[TM] TiFe2In in P4/mmm, up-up-down-down spin configuration (remark: doubtful: it includes the strain energy of another functional's geometry): energy relative to the FM-initialized state = 1.183 meV per Fe atom
[LDA] FeIr2 in C2/m, 120° spiral spin structure (remark: doubtful): energy relative to the FM-initialized state = -1.805 meV per Fe atom
[r2SCAN] Fe2TlTe3 in Cmcm, spins up-down-up-down (remark: doubtful): energy relative to the FM-initialized state = -87.04 meV per Fe atom
[HSE06] elemental iron in Fm-3m, up-up-down-down spin configuration (remark: doubtful: it includes the strain energy of another functional's geometry): energy relative to the FM-initialized state = 198.8 meV per Fe atom
[PBEsol] dibarium ferrite in P4/mmm, up-up-down-down spin configuration (remark: doubtful): energy relative to the FM-initialized state = -3.588 meV per Fe atom
[LDA] FeNi2Se4 in C2/m, up-up-down spin configuration (remark: doubtful: it includes the strain energy of another functional's geometry): energy relative to the FM-initialized state = 3.113 meV per Fe atom
[HSE06] VFeAs2 in Pmc2_1, +−+− spin arrangement (remark: doubtful): energy relative to the FM-initialized state = -131.3 meV per Fe atom
[B3PW91] CaFeTeO6 in P312, up-up-down spin configuration (remark: doubtful): energy relative to the FM-initialized state = -0.420 meV per Fe atom